- rhombohedral lead lutetium tantalate (Pb$_2$LuTaO$_6$) [#146]: r2SCAN+rVV10 total magnetic moment per atom 0.00 μB/atom
- monoclinic Cu$_3$PSe$_3$S [#8]: HSE06 calculated band gap E$_g$ 1.13 eV
- orthorhombic TiRuIrAl [#51]: r2SCAN E$_{form}$ -0.98 eV per atom
- monoclinic AgCo$_2$O$_4$ [#10], (11$\bar{3}$) slab: r2SCAN γ$_{surf}$ 0.76 J m-2
- cubic La$_2$Pt$_2$O$_7$ [#227], (211) slab: r2SCAN γ$_{surf}$ 1.59 J m-2
- tetragonal ordered Ba$_{0.5}$Sr$_{0.5}$Te [#123]: HSE06 calculated minimum vertical gap between the valence and conduction bands 2.35 eV, calculated E$_{gap}$ with SO coupling 2.05 eV
- orthorhombic Ca$_2$OSe [#59]: r2SCAN E$_{form}$ -2.72 eV per atom
- monoclinic Sc$_3$Ti$_3$N$_5$ [#12], (13$\bar{3}$) slab: PBEsol γ$_{surf}$ 1.54 J m-2